Simulation summary

r2SCAN+rVV10//rev-vdW-DF2 gives the reaction cyclo[CCH2CH2CCHCH2CHCH]* → cyclo[CCCH2CH2CCHCH2CH]* + H* on Ir(100) (remark: not checked against measurements) a ΔE_rxn (species adsorbed separately) of -0.45 eV.

r2SCAN+rVV10//rev-vdW-DF2 gives the reaction Al(CH3)3Cl* + Rh(CO)2* → Al(CH3)2Cl* + Rh(CH3)(CO)2* on Rh(100) (remark: this method puts whole depositions too far uphill) a ΔE_rxn (species adsorbed separately) of -1.48 eV.